Computed values

HgBi2 [P-3m1], (10-10) surface, 7.8 Å film by v2-sregTM (remark: doubtful) => D(E) averaged from about 0.2 eV below to about 0.2 eV above E_F 0.502 states/eV per atom
Ru₃CoNi₂Al₆ [Amm2, no. 38], gold substitutional on ruthenium (next to 8 Al, 2 Co, 1 Ni and 3 Ru), 1 in 6 by vdW-DF3-opt2 (remark: doubtful: it includes the strain energy of another functional's geometry) => substitutional energy 0.7 eV
Hf₂S [P6₃/mmc, no. 194], palladium substitutional on hafnium, 3.57% Pd by DFT (PBEsol) => D(E) averaged from about 0.4 eV below to about 0.4 eV above E_F 0.471 states/eV per atom
CaY₂InN [P4/mmm, no. 123] by HSE06 hybrid DFT => elastic tensor component C33 146.5 GPa, elastic tensor component C44 68.00 GPa, ν_VRH 0.172
ScPtAgZn(110) [F-43m, no. 216], 11.3 Å film by HSE06 hybrid DFT => theoretical bandgap energy 0.0 eV
Pd2CuSn [P4/mmm] by HSE06 hybrid DFT => D(E) averaged from about 0.4 eV below to about 0.4 eV above E_F 0.308 states/eV per atom
4Hb-TaS2 [P63/mmc], Rh substituting for Ta (site 1 of 2), 1 in 12 by HSE06+D3(BJ) (remark: doubtful: the cells may differ in a second way, such as a distortion that only some of them made, so their differences needn't come from the stated change) => substitutional energy 1.6 eV
ordered Mg₀.₅Hg₀.₅S [Pmn2₁, no. 31] by DFT (PBEsol) => elastic-constant Debye temperature T_D 213.2 K